Q: What does DD-r2SCAN give for the S(O)–F(O) center in α-quartz SiO2 (space group P3_221) (net spin moment: 1 μB for charge 0, 0 μB for charge -1, metastable defect configuration for charge 0) (remark: it has rearranged away from the named sites; one charge is never the lowest (negative U); such values missed their lab check)?
A: The photon energy of vertical emission on electron capture at charge 0, if radiative is 0.77 eV, the vertical absorption energy for exciting an electron from the defect at charge -1 to the conduction band is 6.40 eV, the vertical PL energy, valence band hole captured by the defect at q = -1 is 4.18 eV and the vertical valence-band-to-defect transition energy, initial charge 0 is 9.81 eV.

Task: estimate the HISS result for a V(O) center in theta-Al2O3 (space group C2/m) (oxygen site having 3 aluminum neighbours, mean distance 1.79 Å, excess of spin-up over spin-down worth 1 μB at charge +1 and 0 μB at charge 0, charge +1 relaxed to a metastable form) (remark: one charge is never the lowest (negative U); such values missed their lab check).
Answer: photon energy of vertical emission on electron capture at charge +1, if radiative 2.68 eV, vertical absorption energy for exciting an electron from the defect at charge 0 to the conduction band 5.98 eV, vertical PL energy, valence band hole captured by the defect at q = 0 1.85 eV and vertical valence-band-to-defect transition energy, initial charge +1 5.15 eV

Task: estimate the DD-r2SCAN result for the O(i)–Si(C) center in 4H-SiC (C(k) site, total magnetization 1 μ_B (q = +3) and 0 μ_B (q = +2)) (remark: one charge is never the lowest (negative U); such values missed their lab check).
Answer: photon energy of vertical emission on electron capture at charge +3, if radiative 2.68 eV and vertical valence-band-to-defect transition energy, initial charge +3 0.82 eV

Q: What does HISS give for the V(Ga)–S(O) center in monoclinic Ga2O3 (Ga site with 4 O neighbours at a mean 1.84 Å and O site with 3 Ga neighbours at a mean 1.91 Å, magnetic moment 0 μ_B at q = -1 and 1 μ_B at q = -2, metastable configuration at q = -1) (remark: the same atoms are lower as another defect; a lower electronic state was found; one charge is never the lowest (negative U); the host also self-traps holes; such values missed their lab check)?
A: The vertical PL energy, valence band hole captured by the defect at q = -2 is 0.60 eV.

Task: estimate the DD-r2SCAN result for the Ga(i)–P(N) center in wurtzite GaN (net spin moment: 0 μB for charge +3, 1 μB for charge +2, metastable defect configuration for charge +2) (remark: one charge is never the lowest (negative U); such values missed their lab check).
Answer: photon energy of vertical emission on electron capture at charge +3, if radiative 0.62 eV, vertical absorption energy for exciting an electron from the defect at charge +2 to the conduction band 2.01 eV, vertical PL energy, valence band hole captured by the defect at q = +2 1.68 eV and vertical valence-band-to-defect transition energy, initial charge +3 3.07 eV

Task: estimate the DD-r2SCAN result for the N(O)–N(O) center in monoclinic HfO2 (O sites: CN = 3 to Hf, d_avg = 2.08 Å, and CN = 3 to Hf, d_avg = 2.08 Å, M = 1 μB (q = +3), 2 μB (q = +2), metastable at q = +3) (remark: it has rearranged away from the named sites; the spin is unsure; such values missed their lab check).
Answer: photon energy of vertical emission on electron capture at charge +3, if radiative 2.90 eV and vertical absorption energy for exciting an electron from the defect at charge +2 to the conduction band 5.70 eV

Q: What does HSE06 hybrid DFT give for the Mn(i)–Au(Si) center in diamond cubic Si (N↑ − N↓ equivalent to 4 μB at q = 0 and 5 μB at q = -1) (remark: such energies were too low in their lab check)?
A: The photon energy of vertical emission on electron capture at charge 0, if radiative is 0.24 eV, the vertical absorption energy for exciting an electron from the defect at charge -1 to the conduction band is 0.42 eV, the vertical PL energy, valence band hole captured by the defect at q = -1 is 0.72 eV and the vertical valence-band-to-defect transition energy, initial charge 0 is 0.90 eV.

Q: What does HISS give for a Zn(Y) center in cubic Y2O3 (6-coordinate Y site, mean Y–O bond length 2.28 Å, spin-only moments 0 μB (charge -1) and 1 μB (charge -2)) (remark: it has rearranged away from the named sites; one charge is never the lowest (negative U); the host also self-traps holes; such values missed their lab check)?
A: The vertical PL energy, valence band hole captured by the defect at q = -2 is 4.44 eV.